Calculated properties

Al$_2$Ga$_2$P$_3$As (Pm, No. 6), at 2 gigapascals
functional: PBEsol
longest center-to-vertex distance in the Ga coordination polyhedron: 2.426 Å
relative volume change: -2.299 %

ZnCd2F2Br4 (Pmmm)
functional: PBEsol
remark: doubtful
hole effective mass m$_h$* harmonically averaged over directions: 1.002 m₀

TaMoS4 (P-6m2)
functional: r2SCAN
density of electronic states g(E) within roughly 0.2 eV on either side of the Fermi level: 0.376 states/eV per atom

CuF2 (Pbca), -1% uniaxial strain along [100]
functional: HSEsol
total magnetic moment per atom: 0.00 μB per atom